Calculated properties

| formula | space group | case | theory | calculated Eg^dir [eV] |
|---|---|---|---|---|
| YCd4O(BO3)3 | Cm | on the r2SCAN structure | evGW0 | 4.75 |